DFT results

r²SCAN predicts that neutral rhodium on the platinum site (Rh_Pt) in tetragonal W3Mo3RhPt in #115 (32-atom supercell) has a density of electronic states g(E) within roughly 0.4 eV on either side of the Fermi level of 0.906 states/eV per atom.
r2SCAN+rVV10 predicts that hexagonal BaNi3Ge2 in #194 has a density of electronic states g(E) within roughly 0.4 eV on either side of the Fermi level of 0.609 states/eV per atom.
r2SCAN+SOC predicts that the neutral phosphorus vacancy (V_P) in tetragonal BaRuRhP2 in #119 (25-atom supercell) has a density of electronic states g(E) within roughly 0.4 eV on either side of the Fermi level of 0.338 states/eV per atom.
optB88-vdW gives tetragonal Zr2TiNi in #123 a density of electronic states g(E) within roughly 0.4 eV on either side of the Fermi level of 1.084 states/eV per atom.
GGA-PBEsol gives a neutral Si vacancy in ZrNiSi in Pnma (24-atom cell) a density of electronic states g(E) within roughly 0.4 eV on either side of the Fermi level of 0.608 states/eV per atom.
TPSS predicts that Pt substituting for Ru (site 1 of 2) in HfZr5Ru4 in P4/mmm (25% Pt) has a density of electronic states g(E) within roughly 0.4 eV on either side of the Fermi level of 0.703 states/eV per atom.
mTASK gives neutral interstitial strontium (Sr_i) in tetragonal Sr3ScIn12 in #123 (32-atom supercell) a density of electronic states g(E) within roughly 0.4 eV on either side of the Fermi level of 0.424 states/eV per atom.
r²SCAN predicts that rhombohedral Sc8As3PSe4 in #166 has a density of electronic states g(E) within roughly 0.4 eV on either side of the Fermi level of 0.407 states/eV per atom and a mixing enthalpy with respect to R-3m Sc2AsSe and R-3m Sc2PSe of 1.499 meV/atom.
HSE gives a magnesium-for-indium substitution (Mg_In) (site 3 of 5) in monoclinic In5Ga2As2Sb5 in #8 (substituted fraction x = 1/15) a density of electronic states g(E) within roughly 0.4 eV on either side of the Fermi level of 0.120 states/eV per atom.
HSE gives a neutral Te vacancy in Sc6CuTe2 in P-62m (27-atom cell) a density of electronic states g(E) within roughly 0.4 eV on either side of the Fermi level of 0.804 states/eV per atom.
r2SCAN+rVV10 gives a gallium-for-zinc substitution (Ga_Zn) (site 1 of 5) in hexagonal CuZn15 in #187 (substituted fraction x = 1/45) (remark: doubtful) a density of electronic states g(E) within roughly 0.4 eV on either side of the Fermi level of 0.174 states/eV per atom.
HSE predicts that tetragonal Ag6InSb in #123 has a density of electronic states g(E) within roughly 0.4 eV on either side of the Fermi level of 0.234 states/eV per atom.
r2SCAN-L gives the neutral niobium vacancy (V_Nb) (15-fold site) in monoclinic Nb6CP2 in #12 (27-atom supercell) a density of electronic states g(E) within roughly 0.4 eV on either side of the Fermi level of 0.451 states/eV per atom.
r²SCAN gives tetragonal Ga2Al in #123 a density of electronic states g(E) within roughly 0.4 eV on either side of the Fermi level of 0.357 states/eV per atom.
r²SCAN predicts that a hafnium-for-titanium substitution (Hf_Ti) (6-fold site) in hexagonal Ti4C3Bi in #194 (12.5% Hf doping) has a density of electronic states g(E) within roughly 0.4 eV on either side of the Fermi level of 0.475 states/eV per atom.
GGA-PBEsol gives the neutral zinc vacancy (V_Zn) (next to 5 Ag, 2 La and 5 Zn) in monoclinic LaAg5Zn7 in #5 (26-atom supercell) a density of electronic states g(E) within roughly 0.4 eV on either side of the Fermi level of 0.444 states/eV per atom.